Calculated properties

* cubic Sc2O3 [Ia-3], N on O's site next to Zr on Sc's site, in its lowest form at each charge: DFT-r2SCAN (remark: not checked against measurements) relaxation volume of the defect with charge 0 3.8 Å3, (dE_f/dε_∥)_min over orientations, (001) biaxial strain, tension positive, q = 0 -51 meV/%, (dE_f/dε_∥)_max over orientations, (001) biaxial strain, tension positive, q = 0 -42 meV/%, rate of change of the formation energy with uniaxial-stress tensile strain along [110], q = 0, lowest value over orientations -30 meV/%, strain derivative of the defect formation energy for uniaxial stress along [110] (tensile strain positive), charge state 0, maximum over defect orientations -8 meV/%
* vacant Si site near the boundary between Si3N4 and a Si(001) substrate, Δz = 9.3 Å into Si from interface 1, site with coordination 4 (all Si): DFT-HSE06 (remark: one site in one model; one charge is only metastable; this method missed its lab check) E(+2/+1) − E_V, with E_V of Si -0.12 eV, E_C − E_t (+2/+1, Si) 1.25 eV, (+2/+1) charge transition level above the a-Si3N4 VBM 1.45 eV, trap depth below the conduction band of amorphous Si3N4, +2/+1 transition 2.99 eV
* amorphous In-Zn oxide (In:Zn = 1:2), Zn atom (bonded to 4 O; 2.96 Å from the defect) at an O vacancy (charge 0; the missing O was bonded to 1 In and 3 Zn; nearest metals Zn at 1.7 Å, In at 2.4 Å, Zn at 2.4 Å, Zn at 2.7 Å and Zn at 3.0 Å): HSE06 on r2SCAN geometries (remark: such values missed their lab check; a learned potential made the glass) ⁶⁷Zn quadrupole coupling constant (C_Q) 22.8 MHz
* 2H-aluminum nitride, N–Ge defect pair (N_i–Ge_Al), charge +1, spin 1/2, about Cs symmetry, nucleus: Al with 5 N at 1.91 to 2.22 Å, 3.22 Å from the atom with the most spin: PBEsol on HSE06 geometries (remark: the isotropic part lacks core polarization) a_iso(²⁷Al) -6.42 MHz, ²⁷Al dipolar hyperfine coupling b (A_∥ = a_iso + 2b) 0.24 MHz
* a-InZnO (In:Zn = 1:1), Zn atom (bonded to 4 O; 2.59 Å from the defect) at an O vacancy holding two H (charge 0; as two H on metals; the missing O was bonded to 3 In; nearest metals In at 1.9 Å, In at 2.3 Å, In at 2.4 Å, Zn at 3.2 Å and Zn at 3.3 Å): HSE06 on r2SCAN geometries (remark: such values missed their lab check; a learned potential made the glass; includes a lasting rearrangement of the glass) ⁶⁷Zn quadrupole coupling constant (C_Q) 15.0 MHz
* cubic BN (F-43m) with Si at 3.12% of the N positions and a dopant density of 2.7 × 10²¹ /cm³, neutral dopants in a periodic supercell, lattice constants fixed at the undoped r2SCAN values, 3m site symmetry, without SOC: HSE06 on r2SCAN geometries (remark: not checked against measurements; another form is close in energy, and other methods may prefer it) projection of the CBM state onto Si 4.1 %, minority-minus-majority spin splitting of the conduction band minimum (CBM) 0.036 eV
* the reaction Co(tmeda)Cl2* → Co(CH3N(CH2)CH2CH2N(CH3)CH3)Cl2* + H* on Co/Si-terminated CoSi(100) precovered with 6.4 Cl per nm², 1.56 nm² cell, tmeda: tetramethylethylenediamine: harmonic transition-state theory on rev-vdW-DF2 (remark: this method missed its lab check on clean surfaces' barriers; the barrier may be too low, as DFT didn't follow the whole path; may be too fast, as any rise to the separated fragments isn't counted) base-10 logarithm of the forward reaction rate constant in s⁻¹ at 200 °C 1.4, base-10 logarithm of the forward reaction rate constant in s⁻¹ at 300 °C 3.5, base-10 logarithm of the forward reaction rate constant in s⁻¹ at 400 °C 5.0
* α-cristobalite SiO2(101) with 4.9 single silanols per nm², reaction Mg-O-H* + ZrCl4 → Mg-O-ZrCl3* + HCl (next cycle's ligand exchange; following O-H* + MgCp2 → O-Mg(C5H5)* + CpH and then O-Mg(C5H5)* + H2O → O-Mg(OH)* + CpH; the grafted Mg is bonded to two O and one OH of the surface), 1.63 nm² cell: r2SCAN+rVV10 (remark: this method missed its lab check on barriers; no saddle was found; other bonds change too; the reference surface relaxed to a lower form; the starting fragment isn't quite the equation's; the surface rearranged as it relaxed) barrier height ΔE‡ referenced to the adsorbed reactant state 1.99 eV
* 3C-silicon carbide [No. 216], Au interstitial defect (Au_i): DFT-r2SCAN (remark: the spin is unsure; a lower state may be missing; the guest may have taken a host atom's site) unpaired electron count at charge +2 1, Au local moment for q = +2 (PAW sphere) 0.13 μ_B
* second TS in the aqueous Si-O bond-breaking reaction between HF and the Si(OH)3-OSi(OH)2F cluster model of SiO2, 3 further explicit waters, etchant at 1 mol/L, associative path; at this point: H transfer: ωB97M-V/SMD//B3LYP-D4 WBI of the Si–O bond to the leaving group 0.37, IAO-derived charge of the silicon center 1.93 e, leaving O atom charge (IAO) -0.91 e
* one H atom on a suspended h-BN monolayer with a B-centred tetravacancy (the B and its three nearest neighbours removed): transition-state theory on HSE06-D3(BJ) on r2SCAN+rVV10 geometries (remark: not checked against measurements; bonds of the sheet break open; only between two bound sites, not for getting free; leaving the opening costs more; rough, by a factor of ten or more; no tunnelling) log₁₀(k/s⁻¹) for through-sheet barrier crossing from the landing site at 25 °C 8.7, log₁₀(k/s⁻¹) for through-sheet barrier crossing from the landing site at 400 °C 11.2
* Ni2Si (dinickel silicide) [No. 62], Os dissolved, rich limits from the elemental reference phases or the onset of spontaneous vacancy formation, neglecting secondary compound phases: DFT-r2SCAN (remark: this method missed its lab check) activation energy for Ni-vacancy-mediated diffusion at equilibrium under Ni-rich conditions, referenced to the most stable site 2.72 eV, equilibrium activation energy for diffusion by the Ni vacancy mechanism, relative to its most stable site (Si-rich limit) 1.93 eV